According to r2SCAN+rVV10, a bilayer of GaSe-type GaInSe2 (Se-Ga-In-Se from the bottom) in AbbA AbbA stacking (stacking order: bottom → top, anions: uppercase) (remark: not checked against measurements) has a sliding energy measured from the AbbA BccB registry of 76.00 meV per unit cell, a spacing of the atomic planes bounding the van der Waals gap of 3.906 Å and an electrostatic potential difference (vacuum above minus vacuum below) of -462.2 mV.